DFT results

Compound & Symmetry & Method & Frequency of the strongest IR mode [1/cm] & Infrared intensity I$_{IR}$ of the strongest IR-active phonon [km/mol] & Total integrated IR intensity [km/mol] & Wavenumber of the highest-lying longitudinal polar phonon [1/cm] \\
\hline
SrMgNiF$_6$ & P-31c, #163 & r²SCAN+U and HSE06 & 389 & 900 & 2005 & 541 \\
Ag$_3$FeF$_8$ & P1, #1 & PBEsol+U & 394 & 365 & 2773 & 543 \\
Ca2CuO3 & Immm & PBEsol+U & 491 & 822 & 3641 & 706 \\
YTa(PO4)2(SO4) & Cc & r2SCAN & 831 & 2411 & 20008 & 1335 \\